First-principles data

ZnGa4As4S (R3m), self-trapped electron by r2SCAN (remark: no self-trapped carrier was found) => trapping energy 0.00 eV